crystal	system	method	remark	result
Ga1 N1	Nᵢ-Fe_{Ga} pair, charge state 0, Cs symmetry	HSE06 at r2SCAN's lattice	-	N-N bond distance at the defect site 1.310 Å
hydroxylated anatase TiO₂(001) at a terminal OH coverage of 4.7 nm⁻²	N atom (bonded to N and C) of intact adsorbed benzotriazole, surface coverage 0.78 nm⁻²	r2SCAN+rVV10	the real surface's full reconstruction is left out	bonded N–N distance 1.30 Å; bonded N–C distance 1.37 Å; height h above the top non-H atom of the adsorbate-free slab 1.1 Å
Mg1 O1	N_{O}-N_{O} pair, charge state +3, C_2v symmetry	PBEsol at r2SCAN's lattice	-	N-N bond distance at the defect site 1.202 Å
Al1 N1	Nᵢ defect, charge state -1, Cs symmetry	HSE06 at r2SCAN's lattice	-	N-N bond distance at the defect site 1.486 Å
rutile GeO₂	N_{O}-N_{O} pair, q = +2, point group C1	r²SCAN	-	N-N bond distance at the defect site 1.228 Å; net μ_spin 0 Bohr magnetons